{"compound": "AuCu6Sn5", "space_group": "P-6m2", "system": "point defect Pd_{Cu} (site 1 of 3), 1-in-18 replacement", "method": "r2SCAN+rVV10", "electronic density of states near the Fermi level (within about 0.4 eV) [states/eV per atom]": 0.335}
{"compound": "Ca5PdAu4", "system": "(110) film, around 8 angstroms thick, outermost gold swapped out for silver", "method": "HSEsol", "electronic density of states near the Fermi level (within about 0.2 eV) [states/eV per atom]": 0.471}
{"compound": "Zr5Ru4Cu(110) surface", "space_group": "P4/mmm", "system": "9.1 Å thick film", "method": "r2SCAN+SOC", "remark": "doubtful: it includes the strain energy of another functional's geometry", "surface formation energy [J/m²]": 2.1}
{"compound": "Ca3MgIn4(110) surface", "space_group": "P4/mmm", "system": "5.3 Å thick film", "method": "r²SCAN", "remark": "doubtful: the cells may differ in a second way, such as a distortion that only some of them made, so their differences needn't come from the stated change", "height difference between the highest and lowest nuclei in the film [Å]": 3.503}
{"compound": "copper(II) niobate", "system": "(100) film, ca. 11 Å thick, in the ordered crystal's own setting, outermost O sites occupied by Se", "method": "HSE06", "magnetic moment per atom [μB/atom]": 0.0}
{"compound": "Ti3Ru4Al", "space_group": "Fmmm", "method": "r²SCAN", "lattice parameter along the a axis [Å]": 6.083, "lattice constant b [Å]": 6.089, "cell length c [Å]": 12.19, "density [g/cm3]": 8.455, "nearest-neighbor distance averaged over all atoms [Å]": 2.614, "average distance from Ru to its 8 nearest neighbors [Å]": 2.637}
{"compound": "Mg3Pb4S7", "space_group": "R-3m", "system": "point defect V_{Pb}[0] (site 2 of 2), 42 atoms per supercell", "method": "HSE06", "calculated max. energy gap near E_F [eV]": 0.821, "calculated energy gap between occupied and unoccupied states [eV]": 0.000}
{"compound": "SrAuZn2Ga", "space_group": "Fmm2", "method": "MACE-MPA-0 (machine-learned potential)", "volume per atom [A^3/atom]": 22}
{"compound": "RbLaTl2Br6", "space_group": "R3", "system": "point defect Cs_{Rb}, 1-in-4 replacement", "method": "PET-OMat-S (machine-learned potential)", "substitution energy E_sub [eV]": -0.1}
{"compound": "LaAu2Ag2(101) surface", "space_group": "I4/mmm", "system": "11.5 Å thick film", "method": "HSE06", "remark": "doubtful: it includes the strain energy of another functional's geometry", "surface formation energy [J/m²]": 1.0}
{"compound": "TiRu4Ge3(100) surface", "space_group": "I4/mmm", "system": "10.6 Å thick film", "method": "r2SCAN+SOC", "work function Φ [eV]": 4.7}
{"compound": "Rb2NaIrBr6", "space_group": "P-3m1", "system": "(10-10) surface, 6.4 Å film", "method": "HSE06", "calculated energy gap [eV]": 3.3}
{"compound": "Ca2LaAlN", "space_group": "P4/mmm", "system": "point defect V_{Ca}[0], 30 atoms per supercell", "method": "r²SCAN", "average outward displacement of the defect's nearest neighbors [Å]": 0.136, "largest displacement of a host atom [Å]": 0.352}
{"compound": "Sc6Rh5Ge", "space_group": "Immm", "method": "r2SCAN+rVV10", "electronic density of states near the Fermi level (within about 0.4 eV) [states/eV per atom]": 0.443}
{"compound": "PtPdS4", "space_group": "P2_1/c", "system": "point defect V_{S}[0] (next to 2 Pd and 1 S), 24 atoms per supercell", "method": "HSE06", "calculated energy gap between occupied and unoccupied states [eV]": 0.653}
{"compound": "RuIr8", "space_group": "I4/mmm", "method": "r²SCAN", "lattice parameter along the a axis [Å]": 8.139, "cell length c [Å]": 3.837, "density [g/cm3]": 21.41, "nearest-neighbor distance averaged over all atoms [Å]": 2.693, "minimum interatomic distance [Å]": 2.683}